First-principles data

- Zr2TiTe6 (C2/m), sheet, 1 layer: DFT (LDA) DOS near EF (about ±0.2 eV) 0.360 states/eV per atom
- Rb3OI (P63/mmc), (11-20) surface, 11.6 Å film: DFT (r2SCAN) VBM depth below vacuum 1.56 eV